crystal & symmetry & system & theory & result & measured \\
\hline
orthorhombic Sb$_2$S & Pmmn, no. 59 & - & optB86b-vdW & magnetization M 0.00 μB/atom & - \\
hexagonal intermetallic Sc$_5$Hf & P$\bar{6}$2m, no. 189 & spin-restricted & r2SCAN & crystal density 4.61 g/cm³; cohesive energy E$_c$ 4.37 eV per atom; total density of states (TDOS) at E$_F$ 1.796 per eV per atom & - \\
Cd2ZnS3 & Imm2 & P on S's site & r2SCAN, against HSE06's band edges & E$_A$ − E$_V$ 0.89 eV; ionization energy of the deepest defect level, measured from the nearer band edge 0.89 eV & - \\
(100) tetragonal Th$_3$GeO$_8$ surface & I$\bar{4}$2m, no. 121 & - & r2SCAN & surface formation energy 1.22 J/m^2 & - \\
ZnTaO3 & P-1 & (121) surface & r2SCAN & surface formation energy 0.39 J/m^2 & - \\
hexagonal KGe$_2$V$_3$O$_9$ & P6$_3$/mmc, no. 194 & - & r2SCAN+U & OH* binding free energy ΔG_OH 0.28 eV; overpotential for the oxygen evolution reaction (OER) 1.41 V; reaction free energy of the OH* → O* step 0.08 eV; abs(ΔG_O* − ΔG_OH* − 1.6 eV) 1.52 eV & - \\
Zr7Rh3 & P63mc & - & r2SCAN & K$_0$ 113 GPa & - \\
Sr2Fe2O5 & Fmmm & (100) surface & r2SCAN & surface formation energy 1.00 J/m^2 & - \\
LaGaAl & I41md & - & r2SCAN & formation enthalpy -0.68 eV per atom & - \\
SrCdO2 & Pnma & (102) surface & r2SCAN & surface formation energy 0.97 J/m^2 & - \\
orthorhombic Mo$_8$Sc$_7$FeBa$_{16}$O$_{48}$ & Fmmm, no. 69 & - & r2SCAN+U & crystal density 6.20 g/cm³; energy above the lowest-energy combination of other phases -2 meV atom⁻¹ & - \\
tetragonal rubidium sodium niobium oxide RbNa$_2$NbO$_4$ & I$\bar{4}$2m, no. 121 & - & HSE06 & calculated VBM–CBM gap 5.74 eV & - \\
rhombohedral bismuth magnesium manganese oxide Bi$_2$MgMnO$_6$ & R3, no. 146 & - & r2SCAN & modulus of elasticity in shear 61 GPa; Young's modulus of elasticity 155 GPa & - \\
triclinic Ag$_{16}$Y$_{15}$SbSe$_{32}$ & P1, no. 1 & - & HSE06 & formation enthalpy -1.34 eV per atom & - \\
(11$\bar{2}$0) rhombohedral intermetallic La$_3$Pd$_4$ surface & R$\bar{3}$, no. 148 & - & r2SCAN+rVV10 & vacuum work function 3.37 eV & - \\
trigonal rubidium sodium arsenide RbNa$_5$As$_2$ & P3m1, no. 156 & - & r2SCAN+rVV10 & formation enthalpy -0.50 eV per atom & - \\
trigonal MnZnB$_4$C$_{16}$N$_{16}$ & P$\bar{3}$m1, no. 164 & - & r2SCAN+rVV10 & volume per atom 15.1 Å³/atom & - \\
(001) orthorhombic scandium cobalt carbide Sc$_3$CoC$_4$ surface & Immm, no. 71 & - & r2SCAN+rVV10 & surface formation energy 2.19 J/m^2 & - \\
tetragonal intermetallic Cu$_3$Be & P4/mmm, no. 123 & - & r2SCAN & crystal density 7.92 g/cm³; energy above the lowest-energy combination of other phases 11 meV atom⁻¹; cohesive energy E$_c$ 3.91 eV per atom; total density of states (TDOS) at E$_F$ 0.27 per eV per atom & - \\
baddeleyite-type hafnium oxide & - & titanium on the hafnium site & the study of a defect in DD-RSH-CAM (with r2SCAN's lattice and size correction) & depth of the defect donor level below the conduction band edge (DD-RSH-CAM functional) 5.49 eV; defect acceptor level above the VBM (DD-RSH-CAM) 3.71 eV; deepest defect level from the nearest band edge (DD-RSH-CAM) 3.15 eV & - \\
orthorhombic intermetallic Ba$_3$Bi$_4$ & Fdd2, no. 43 & - & r2SCAN+rVV10 & formation enthalpy -0.97 eV per atom & - \\
tetragonal lithium strontium tin oxide Li$_2$SrSnO$_4$ & I$\bar{4}$2m, no. 121 & - & r2SCAN & magnetization M 0.00 μB/atom & - \\
(110) chalcopyrite cadmium tin arsenide surface & I$\bar{4}$2d, no. 122 & - & r2SCAN & ionisation energy 5.17 eV & - \\
CdGe2O5 & P-1 & - & DD-RSH-CAM with spin-orbit coupling & calculated VBM–CBM gap 5.07 eV & - \\
C49 titanium disilicide & - & - & LDA & formation enthalpy -0.67 eV per atom & TiSi2 (orthorhombic, Fddd): formation enthalpy = -42.9 kcal/mol \\
(10$\bar{1}$) monoclinic niobium nickel silicide Nb$_3$NiSi$_3$ surface & C2/m, no. 12 & spin-restricted & PBEsol & surface formation energy 2.44 J/m^2 & - \\
orthorhombic perovskite calcium zirconate & - & - & r2SCAN0 & calculated minimum direct band gap 6.85 eV; crystal density 4.68 g/cm³; energy above the lowest-energy combination of other phases -21 meV atom⁻¹ & density = 4.621 g/cm³ (perovskite type, X-ray cell volume) \\
YInSe3 & R3m & - & r2SCAN+D4 & formation enthalpy -1.42 eV per atom & - \\
orthorhombic intermetallic Pr$_2$Ni$_2$Cd & Cmmm, no. 65 & - & r2SCAN & crystal density 7.60 g/cm³; energy above the lowest-energy combination of other phases -19 meV atom⁻¹; total density of states (TDOS) at E$_F$ 0.69 per eV per atom & - \\
Ruddlesden–Popper Pb$_2$Cs$_3$Br$_7$ & - & - & HSE06 & calculated minimum direct band gap 2.59 eV & - \\
rhombohedral antimony & - & spin-restricted & r2SCAN & crystal density 6.40 g/cm³; cohesive energy E$_c$ 2.55 eV per atom; total density of states (TDOS) at E$_F$ 0.067 per eV per atom & Sb (R-3m): cohesive energy = 264.4 kJ/mol, or 2.74 eV per atom; Sb (antimony, A7 (arsenic type), R-3m): density = 6.7 g/cm³ \\
(31$\bar{1}$) monoclinic hafnium zirconium nitride Hf$_2$Zr$_2$N$_3$ surface & C2/m, no. 12 & - & r2SCAN & adsorption energy of intact H$_2$O (r²SCAN) -0.75 eV & - \\